Calculated properties

The (100) facet of double perovskite Ba2ZnWO6 (terminated by ZnWO4 over O, from the bulk band edges) was studied in r2SCAN, where its ionization energy equals 7.0 eV.
Within HSE06, the (113) facet of tetragonal Ba3Sc2O5S [P4/mmm] (terminated by half a plane of Sc2S over 2 O, from the bulk band edges) is found to have an ionization energy of 3.4 eV.
Within HSE06, the (101) facet of n = 2 Ruddlesden–Popper Sr3Ti2O7 (terminated by half a plane of O over TiO, O and Sr, from the bulk band edges) is found to have an ionization energy of 6.0 eV.
The (001) surface of CuCr2O4 [I41/amd] (ending in Cr2O4 over Cu, from the bulk band edges) was studied in r2SCAN, where its ionization energy equals 5.3 eV.
The (201) facet of monoclinic C6H6Cl2FeN2S2 [C2/c] (terminated by H over H, C, C (out of CCl), Cl (out of CCl), H, S, N and FeC2, from the bulk band edges) was studied in r²SCAN+rVV10, where its ionization energy equals 3.7 eV.
Within r²SCAN+rVV10, the (001) facet of monoclinic AgMg2InSe4 [Cm] (terminated by Se over Mg, from the bulk band edges) is found to have an ionization energy of 6.3 eV.
Within HSE06, the (011) surface of Ba2GaSbS5 [Pnma] (ending in BaS over SbS2, from the bulk band edges) is found to have an ionization energy of 5.1 eV.
The (103) surface of anti-Ruddlesden–Popper Ca4As2O [I4/mmm] (ending in half a plane of Ca over As, from the bulk band edges) was studied in r2SCAN, where its ionization energy equals 2.2 eV.